Crystal & Space group & Method & Remark & Highest zone-center phonon frequency [cm⁻¹] \\
\hline
Na2CsSbSeS3 & Cm, monoclinic & DFT (PBEsol) & without LO-TO splitting & 365 \\